MgAl2O4 (Pnma): calculated and measured properties

Bulk modulus
- calculated, DFT-r2SCAN: 155 GPa
- lab: 213 GPa (calcium ferrite type, equation-of-state fit, K' fixed to 4)